optB88-vdW on rev-vdW-DF2 geometries run on bare W(110), ordered monolayer of the phosphonic acid C6H7O3P (R-PO(OH)2 → RPO3H* + ½ H2, R = phenyl), 4.72 molecules per nm², 2 per cell (remark: this kind of calculation missed its lab check; such changes were mostly too negative; noisy by about 0.05 eV) finished: Φ_coated − Φ_uncoated = -3.06 eV
r2SCAN+rVV10 on rev-vdW-DF2 geometries run on pristine TiN(100), ordered monolayer of the phosphonic acid C4H11O3P (R-PO(OH)2 → RPO3* + H2, R = butyl), 4.48 molecules per nm², 2 per cell (remark: this kind of calculation missed its lab check; such changes were mostly too negative) finished: Φ_coated − Φ_uncoated = 2.06 eV
BEEF-vdW on rev-vdW-DF2 geometries run on (111) face of Si with one Si–H bond per top-layer atom, ordered monolayer of the alkyne C12H5F17 (Si-H* + R-C≡CH → Si-CH=CHR*, R = 1H,1H,2H,2H-perfluorodecyl), 3.13 molecules per nm², 2 per cell (remark: this kind of calculation missed its lab check; such changes were mostly too negative) finished: work function shift relative to the uncoated surface, from the vacuum potential step in the absence of band bending = 0.97 eV
optB88-vdW on rev-vdW-DF2 geometries run on bare anatase TiO2(101), ordered monolayer of the thiol C4H10S (R-SH → RS* + H*, R = butyl, H* on a surface anion), 2.58 molecules per nm², 1 per cell (remark: this kind of calculation missed its lab check; such changes were mostly too negative; protons moved, so the layer isn't quite the equation's product) finished: work function shift relative to the uncoated surface, from the vacuum potential step in the absence of band bending = -1.34 eV
r2SCAN+rVV10 on rev-vdW-DF2 geometries run on α-quartz SiO2(0001) with 9.7 geminal silanols per nm², ordered monolayer of the aminosilane C12H29NSi (O-H* + R-SiMe2(NMe2) → O-SiMe2R* + HNMe2, R = octyl), 2.44 molecules per nm², 2 per cell (remark: this kind of calculation missed its lab check; such changes were mostly too negative) finished: work function shift relative to the uncoated surface, from the vacuum potential step in the absence of band bending = -0.98 eV
BEEF-vdW on rev-vdW-DF2 geometries run on (0001) face of bare ruthenium, ordered monolayer of the phosphonic acid C4H11O3P (R-PO(OH)2 → RPO3* + H2, R = butyl), 4.54 molecules per nm², 2 per cell (remark: this kind of calculation missed its lab check; such changes were mostly too negative) finished: Φ_coated − Φ_uncoated = -0.98 eV
rev-vdW-DF2 run on hydroxylated α-Al2O3(0001), with 15.3 bridging OH per nm², ordered monolayer of the silanetriol C4H12O3Si (O-H* + R-Si(OH)3 → O-Si(OH)2R* + H2O, R = butyl), 5.11 molecules per nm², 1 per cell (remark: this kind of calculation missed its lab check; such changes were mostly too negative; the silanes aren't cross-linked) finished: work function shift relative to the uncoated surface, from the vacuum potential step in the absence of band bending = 0.94 eV
optB88-vdW on rev-vdW-DF2 geometries run on bare rutile SnO2(110), ordered monolayer of the phosphonic acid C18H39O3P (R-PO(OH)2 → RPO3H* + H*, R = octadecyl, H* on a surface anion), 4.66 molecules per nm², 2 per cell (remark: this kind of calculation missed its lab check; sensitive to the slab's thickness; such changes were mostly too negative; not every molecule is bonded to the surface; protons moved, so the layer isn't quite the equation's product) finished: work function shift relative to the uncoated surface, from the vacuum potential step in the absence of band bending = -2.10 eV
optB88-vdW on rev-vdW-DF2 geometries run on (100) face of bare copper, ordered monolayer of the carboxylic acid C12H24O2 (R-COOH → RCOO* + ½ H2, R = undecyl), 4.51 molecules per nm², 2 per cell (remark: this kind of calculation missed its lab check; such changes were mostly too negative; noisy by about 0.05 eV) finished: Φ_coated − Φ_uncoated = -0.75 eV
BEEF-vdW on rev-vdW-DF2 geometries run on (111) face of bare gold, ordered monolayer of the carboxylic acid C9H18O2 (R-COOH → RCOO* + ½ H2, R = octyl), 3.92 molecules per nm², 2 per cell (remark: this kind of calculation missed its lab check; such changes were mostly too negative; without the herringbone reconstruction) finished: Φ_coated − Φ_uncoated = -0.63 eV
BEEF-vdW on rev-vdW-DF2 geometries run on bare monoclinic ZrO2(-111), ordered monolayer of the alcohol C12H26O (R-OH → RO* + H*, R = dodecyl, H* on a surface anion), 2.25 molecules per nm², 1 per cell (remark: this kind of calculation missed its lab check; such changes were mostly too negative) finished: work function shift relative to the uncoated surface, from the vacuum potential step in the absence of band bending = -0.48 eV
BEEF-vdW on rev-vdW-DF2 geometries run on bare Cu2O(111), ordered monolayer of the carboxylic acid C12H22O2 (R-COOH → RCOO* + H*, R = undec-10-enyl, H* on a surface anion), 4.84 molecules per nm², 3 per cell (remark: this kind of calculation missed its lab check; such changes were mostly too negative; a non-stoichiometric surface may be more stable; not every molecule is bonded to the surface; protons moved, so the layer isn't quite the equation's product; includes a rearrangement of the surface) finished: work function shift relative to the uncoated surface, from the vacuum potential step in the absence of band bending = -0.63 eV
optB88-vdW on rev-vdW-DF2 geometries run on (-111) face of bare monoclinic HfO₂, ordered monolayer of the carboxylic acid C19H38O2 (R-COOH → RCOO* + H*, R = octadecyl, H* on a surface anion), 4.58 molecules per nm², 2 per cell (remark: this kind of calculation missed its lab check; such changes were mostly too negative) finished: work function shift relative to the uncoated surface, from the vacuum potential step in the absence of band bending = -1.51 eV
r2SCAN+rVV10 on rev-vdW-DF2 geometries run on (001) face of bare monoclinic WO₃, ordered monolayer of the sulfonic acid C10H5F17O3S (R-SO3H → RSO3* + H*, R = 1H,1H,2H,2H-perfluorodecyl, H* on a surface anion), 1.84 molecules per nm², 1 per cell (remark: this kind of calculation missed its lab check; such changes were mostly too negative; protons moved, so the layer isn't quite the equation's product) finished: work function shift relative to the uncoated surface, from the vacuum potential step in the absence of band bending = -0.67 eV
r2SCAN+rVV10 on rev-vdW-DF2 geometries run on (0001) face of bare cobalt, ordered monolayer of the sulfonic acid C18H38O3S (R-SO3H → RSO3* + ½ H2, R = octadecyl), 3.17 molecules per nm², 1 per cell (remark: this kind of calculation missed its lab check; such changes were mostly too negative) finished: Φ_coated − Φ_uncoated = -0.19 eV
optB88-vdW on rev-vdW-DF2 geometries run on (110) face of bare tantalum, ordered monolayer of the thiol C2H6S (R-SH → RS* + ½ H2, R = ethyl), 5.21 molecules per nm², 2 per cell (remark: this kind of calculation missed its lab check; such changes were mostly too negative; noisy by about 0.05 eV) finished: Φ_coated − Φ_uncoated = -2.44 eV